{"formula": "ZnInGaO4", "sg": "R3m", "case": "Sb on Ga's site, ordered model, charge +2, no free-carrier scattering, 1e20 defects/cm³, 300 K, relaxation-time approximation", "xc": "PBEsol (partly with r²SCAN force constants) + T-matrix and Boltzmann transport", "remark": "the same calculation in r2SCAN missed its lab check on dopants that give free carriers; the defect's scattering is probably a little low; the real, disordered material conducts heat much less well", "phonon frequency f_50 at 50% of the accumulated κph [THz]": 1.5, "MFP below which phonons contribute 50% of the lattice thermal conductivity [nm]": 230}
{"formula": "wurtzite BeO", "sg": "P6_3mc", "case": "B_Be", "xc": "DFT (r2SCAN)", "nearest-neighbor B-O distance (charge state -1) [Å]": 1.53, "B displacement from the ideal lattice site, charge state -1 [Å]": 0.80}
{"formula": "hexagonal La2O3", "case": "Y_La", "xc": "r²SCAN with HSE06 band edges", "remark": "r2SCAN misplaces the host's 4f levels; the carriers may be the host's own; a charge may not be stable; less sure for a partly filled d or f shell; the host's gap may be too narrow; the carriers probably lie mostly on the host's atoms", "(2+/0) defect level above the top of the valence band [eV]": 0.82, "(2+/0) defect level below the bottom of the conduction band [eV]": 4.47}
{"formula": "gas-phase ion-pair formation e⁻ + Et2S2 → CH3CH2SSCH2CH2⁺ (rearranged) + H⁻ + e⁻", "case": "parent molecule: diethyl disulfide", "xc": "r²SCAN-D4//ωB97X-D3(BJ)", "remark": "not checked against measurements", "reaction threshold energy from thermochemistry at 0 K [eV]": 9.58}
{"formula": "Si(001) surface with a 2×1 surface unit cell and H termination", "case": "reaction Si2H6(g) + H* → Si2H5* + H2(g) (exchange with a surface group; the molecule's Si atom gives one of its own H atoms to the leaving group, and takes the surface's) at a surface Ge atom next to Si, A = 2.36 nm² per surface cell", "xc": "r²SCAN+rVV10", "ΔE_ZPE of the intrinsic activation barrier (adsorbed state → TS) [eV]": -0.12, "ZPE correction to the apparent activation barrier, measured from the separated reactants [eV]": -0.08, "zero-point energy correction to the adsorption energy before reaction [eV]": 0.04, "change in the reaction energy on including ZPE, for separated reactants going to separated products [eV]": -0.10}
{"formula": "Si–O bond cleavage in the silicon oxynitride cluster model Si(NHSiH3)(OSiH3)(OH)-OSiH3 by H3PO4 in aqueous solution", "case": "3 extra explicit H2O, [etchant] = 1 M, associative pathway", "xc": "ωB97M-V/SMD//B3LYP-D4", "remark": "this method missed its lab check", "relative Gibbs energy of the pre-reactive complex (25 °C, separated reactants as zero) [kJ/mol]": 35.8, "relative Gibbs energy of intermediate 1 (adduct, 25 °C, separated reactants = 0) [kJ/mol]": 1.6, "relative Gibbs energy of the adduct INT2 (25 °C, separated reactants as zero) [kJ/mol]": 58.8, "ΔG(separated reactants → Si-O cleavage TS3) at 25 °C [kJ/mol]": 65.9, "free energy of the product complex with respect to the isolated reactants at 25 °C [kJ/mol]": 27.0}
{"formula": "amorphous SiO2 with 4.1 OH groups/nm²", "case": "N atom (in C3H8HfN; bonded to 2 C and Hf) of the adsorbed product of the step O-H* + (O)2Hf(NEtMe)2* → (O)3Hf(NEtMe)* + HNEtMe (earlier: Hf(NEtMe)4 binds at O-H and loses NEtMe as HNEtMe, then the grafted group loses NEtMe as HNEtMe to another O-H), adsorption density 0.69 nm⁻²", "xc": "r²SCAN on r²SCAN+rVV10 geometries", "remark": "one small patch, and a learned potential made the glass; the surface is metastable, as it has a lower form; the product may have lower forms", "ground-state partial charge on N from Bader analysis [e]": -1.28, "N Bader charge (core-hole state, incl. hole charge) [e]": -1.19, "adsorbate Bader electron gain in the core-hole state (overstates charge transfer)": 0.22}
{"formula": "CoCl* → Co* + Cl* step on the mixed Al–Co-terminated CoAl(110) slab", "xc": "RPBE//rev-vdW-DF2", "remark": "the program warned about an electronic state", "activation energy (Ea) relative to the adsorbed reactant state [eV]": 0.76}
{"formula": "NH3 adsorbate on a hydroxylated monoclinic ZrO2(-111) surface with a bridging OH coverage of 4.5 per nm²", "case": "molecular adsorption, coverage 0.75 nm⁻²", "xc": "HSE06-D3//r²SCAN+rVV10", "remark": "not checked against measurements; a bond of the surface opens", "adsorbate binding energy Eb (more negative = stronger binding) [eV]": -1.32}
{"formula": "the gas-phase reaction FeCp(SiH3)(CO)2 → FeCp(SiH3)(CO) + CO", "xc": "a collision-limit estimate on r²SCAN-D4//PBE0-D3(BJ)", "remark": "not checked against measurements; a ground state's spin is unsure", "upper bound on log10(k∞/s⁻¹) at 200 °C": -6.1, "upper bound on log10(k∞/s⁻¹) at 300 °C": -1.6, "upper bound on log10(k∞/s⁻¹) at 400 °C": 1.5}
{"formula": "gas-phase protolysis Ru(C2H5)Cp(CO)2 + HI → RuCpI(CO)2 + C2H6", "xc": "transition-state theory with Eckart tunneling on ωB97M-V//ωB97X-D3(BJ)", "remark": "this method missed its lab check on rates", "log10 of the fraction of collisions leading to reaction at 100 °C (high-pressure limit)": -12.7, "log10 of the fraction of collisions leading to reaction at 200 °C (high-pressure limit)": -11.0, "log10 of the fraction of collisions leading to reaction at 300 °C (high-pressure limit)": -9.9, "log10 of the fraction of collisions leading to reaction at 400 °C (high-pressure limit)": -9.1}
{"formula": "free-standing SnO monolayer with Zn at the Sn site", "xc": "hybrid DFT (HSE06)", "remark": "the defect holds the carrier little better than the perfect sheet does; such values missed their lab check", "(2+/+) defect level above the top of the valence band [eV]": -0.35, "(2+/+) defect level below the bottom of the conduction band [eV]": 4.34, "(+2/+1) transition level referenced to vacuum [eV]": -6.45, "(+/0) defect level above the top of the valence band [eV]": 0.01, "(+/0) defect level below the bottom of the conduction band [eV]": 3.98, "(+1/0) transition level referenced to vacuum [eV]": -6.09}
{"formula": "clean Ti(0001) surface", "case": "etch step CHF3(g) → CHF (on 3 Ti) + 2 F (each on 3 Ti) (CHF3 breaking its C-F bond), surface area of 1.19 nm² per cell", "xc": "transition-state theory on r²SCAN+rVV10", "remark": "not checked against measurements; r2SCAN+rVV10's magnetism here may be an artefact", "log10 r (r in s⁻¹ per free site) from the gas phase at 1 Torr, 25 °C": -4.9, "log10 r (r in s⁻¹ per free site) from the gas phase at 1 Torr, 250 °C": -1.6, "log10 r (r in s⁻¹ per free site) from the gas phase at 1 Torr, 600 °C": 0.4, "log10 of the rate constant (s⁻¹) from the adsorbed state at 25 °C": 2.6, "log10 of the rate constant (s⁻¹) from the adsorbed state at 250 °C": 6.8}
{"formula": "In-Ga-Zn oxide (amorphous, 4:2:3 metal atomic ratio)", "case": "Ga atom (neighbours O at 1.87, 1.89, 1.93 and 1.94 Å; H at 1.81 Å; nearest metal In at 3.02 Å; 1.81 Å from the defect) at interstitial H (charge -1; as H on metal; nearest metals Ga at 1.8 Å, In at 1.8 Å, Zn at 2.5 Å, In at 2.8 Å and Ga at 2.8 Å)", "xc": "HSE06 ΔSCF on r²SCAN geometries", "remark": "not checked against measurements; a learned potential made the glass; usually not the lowest form at this charge; without the cell's charged background, about 0.2 eV higher per unit of positive charge", "XPS chemical shift ΔEb of the Ga 2p level relative to its mean in the defect-free film [eV]": 0.07}
{"formula": "Mo(110)-(2×1)-O (θ = 1/2, 3-fold hollow sites)", "case": "Cl atom (bonded to Ti, and to 3 Mo of the surface) of intact adsorbed TiCl4, adsorption density 0.89 nm⁻²", "xc": "RPBE ΔSCF on r²SCAN+rVV10 geometries", "remark": "its lab check passed, but had no case like this; partly dissociated, with a bond stretched by over 18%; at best metastable, as a reacted form is lower", "chlorine 2p3/2 electron binding energy below the Fermi level after calibration against a single experimental peak [eV]": 199.07}
{"formula": "bare Si(100), with buckled dimers (p(2×2))", "case": "C atom (in C2H6ClSi; bonded to 3 H and Si; one of 2 alike) of reacted SiMe2Cl2 (split into C2H6ClSi (on Si) and Cl (on Si)), coverage 0.85 per nm²", "xc": "r²SCAN on r²SCAN+rVV10 geometries", "remark": "other products may be lower", "ground-state partial charge on C from Bader analysis [e]": -0.69, "C Bader charge (core-hole state, incl. hole charge) [e]": -1.39, "adsorbate Bader electron gain in the core-hole state (overstates charge transfer)": 0.54}